DFT results

Formula; Symmetry; Case; Theory; Remark; Result
diamond cubic elemental silicon; Fd-3m; Zn_Si–In_Si complex, charge 0, spin 1/2, about Cs symmetry, nucleus: In with 3 Si at 2.52 to 2.54 Å and 1 Zn at 2.89 Å, part of the defect, 3.94 Å from the atom with the most spin; DD-PBE0 on HSE06 geometries; the cell is far too small for this state; net spin on the atom (in its Voronoi cell) 0.019 electrons
(0001)-oriented 4H-SiC whose topmost Si atoms each carry one chemisorbed H; -; reaction Si-H* + RuCp2 → Si-Ru(C5H5)* + CpH (RuCp2 = bis(cyclopentadienyl)ruthenium), 0.98 nm² cell, gas at 10 Pa; transition-state theory on HSE06-D3(BJ)//r2SCAN+rVV10; "r2SCAN+rVV10 missed its lab check on sticking probabilities; a higher saddle may lie on the way; on the hexagonally stacked one of this polytype's two terraces"; "log10 of the net rate per site in s⁻¹, ignoring competing reactions (150 °C) -31.2; log10 of the net rate per site in s⁻¹, ignoring competing reactions (250 °C) -25.1; log10 of the net rate per site in s⁻¹, ignoring competing reactions (350 °C) -20.9; log10 of the net rate per site in s⁻¹, ignoring competing reactions (450 °C) -17.8"
the second transition state in the aqueous cleavage of the Si-N bond of Si(NH2)2F-NHSiH3 (a cluster model of silicon nitride) by water (helped by HF); -; "3 further explicit waters, etchant at 1 mol/L, associative path; at this point: 3 H transfers"; ωB97M-V/SMD//B3LYP-D4; -; "Si-N Wiberg bond order (bond to the leaving group) 0.77; intrinsic atomic orbital charge on the central Si 1.81 e; intrinsic atomic orbital charge on the leaving N -1.18 e"
F_i in a-In-Ga-Zn-O (In:Ga:Zn = 2:1:1); -; at a site where it rests at charge -1 as a fluoride ion, with F bonded to Ga at 1.99 Å, In at 2.19 Å, Fermi level at the conduction band minimum, against ½F2; DFT-HSE06; "a learned potential made the glass; not checked against measurements; one site in one model"; formation energy (charge -1) -2.92 eV
cubic yttrium(III) oxide; Ia-3; v_O defect, charge +1, spin 1/2, about C1 symmetry, nucleus: O with 4 Y at 2.24 to 2.34 Å, 2.31 Å from the atom with the most spin; DFT-HSE06; -; "principal ¹⁷O hyperfine value (smallest in size) -5.48 MHz; principal ¹⁷O hyperfine value (middle in size) -5.74 MHz; principal ¹⁷O hyperfine value (largest in size) -11.0 MHz; core-polarization part of the isotropic ¹⁷O hyperfine coupling 1.01 MHz"
surface reaction MoO(NH3)Cl3(ads) → MoO(NH2)Cl3(ads) + H(ads) on the Mo/N-terminated (001) plane of β-Mo2N; -; -; harmonic transition-state theory on optB88-vdW//rev-vdW-DF2; the same calculation in rev-vdW-DF2 missed its lab check on barriers; "log10 of the forward rate constant in s⁻¹ (200 °C) -1.1; log10 of the forward rate constant in s⁻¹ (300 °C) 1.3; log10 of the forward rate constant in s⁻¹ (400 °C) 2.9; log10 of the backward rate constant in s⁻¹ (300 °C, per site at unit coverages) -0.6"
a-InGaZnO4 at a low density of 5.24 g/cm³; -; Ga atom (bonded to 4 O at 1.85 to 1.91 Å), defect-free, quenched sample 5; HSE06 on r2SCAN geometries; "such values missed their lab check; a learned potential made the glass"; quadrupole coupling C_Q of ⁷¹Ga 13.4 MHz
the aqueous cleavage of the P-O bond of PO(OH)2-OSi(OH)3 (a cluster model of phosphosilicate glass) by HF2⁻; -; 3 further explicit waters, etchant at 1 mol/L, associative path; LC-ωPBE-D3(BJ)/SMD//B3LYP-D4; "this method missed its lab check; the change with temperature is unreliable"; log10 of the Eyring rate per bond in s⁻¹ (80 °C, 1 mol/L of etchant) -3.4
sapphire (aluminium oxide); -; H_i–H_i complex, charge -1, spin 1/2, about C1 symmetry, nucleus: Al with 6 O at 1.87 to 2.00 Å and 1 H at 1.91 Å, 1.91 Å from the atom with the most spin; DD-PBE0 on HSE06 geometries; this charge is never the stable one; "quadrupole coupling eQVzz/h of ²⁷Al -2.45 MHz; net spin on the atom (in its Voronoi cell) 0.004 electrons"
Σ17(530)[001] STGB in diamond-cubic C; -; -; DFT-HSE06; not checked against measurements; work of separation 8.41 J/m²
splitting of a free SeF5 molecule into neutral SeF4 and F fragments; -; -; ωB97M-V//ωB97X-D3(BJ); not checked against measurements; bond dissociation energy at 0 K 1.22 eV
11 atomic layers of N-terminated rocksalt TiN(111) between CsCl-type RuAl(110) leads; -; listed from the bottom up, matched at 6:10:6 surface cells, strained by up to 1.6%, each crystal's close-packed rows turned from the last one's by 19° then 19°; DFT-r2SCAN; an idealized interface; "net Bader charge per area of the lower RuAl 8.1 e/nm²; net Bader charge per area of the TiN -16.0 e/nm²; net Bader charge per area of the upper RuAl 7.9 e/nm²"
acidic Ge–O hydrolysis (cluster: GeH2(SiH3)-OH, model for: SiGe, etchant: aq. H3O⁺); -; 3 further explicit waters, etchant at 1 mol/L, associative path; PBE0-D3(BJ)/SMD//B3LYP-D4; this method missed its lab check; "Gibbs energy of the reactant complex relative to the separated reactants (25 °C) 16.8 kJ/mol; Gibbs energy of the first transition state relative to the separated reactants (Ge-O forms and H transfer, 25 °C) 31.4 kJ/mol; Gibbs energy of the intermediate relative to the separated reactants (adduct, 25 °C) 24.1 kJ/mol; Gibbs energy of the product complex relative to the separated reactants (25 °C) 16.7 kJ/mol"
Re2Al; I4/mmm; off-center O on Re's site; RPBE + defect scattering theory; not checked against measurements; residual resistivity in the dilute limit (averaged over directions) 33.3 μΩ cm per at.%
solid C16H48SSi8 (SMILES C[Si](C)(C)[Si]1([Si](C)(C)C)S[Si]([Si](C)(C)C)([Si](C)(C)C)[Si](C)(C)[Si]1(C)C); -; molecular crystal, space group P2/c, 2 formula units per primitive cell; rev-vdW-DF2; -; "mean Si-S bond length 2.210 Å; mean Si-C bond length 1.891 Å; mean Si-Si bond length 2.360 Å; shortest intermolecular C-H contact 2.87 Å; shortest intermolecular H-H contact 2.33 Å; shortest intermolecular C-C contact 3.67 Å"
OH-terminated m-HfO2(001) (7.6 bridging OH nm⁻²); -; "surface Hf atom (bonded to 6 O, and to O of the adsorbate; 1.1 Å below the adsorbate-free surface's top heavy atom) beside reacted acetic acid (split into C2H3O2 (on Hf) and H (on O)), coverage 0.95 per nm²"; PBEsol ΔSCF on r2SCAN+rVV10 geometries; "its lab check passed, but had no case like this; its calibration, in a metal, may not carry over; other products may be lower; less sure for a transition metal in a compound"; core-level Hf 4f7/2 binding energy (from the vacuum level of the adsorbate-free surface, calibrated to one measured line) 21.35 eV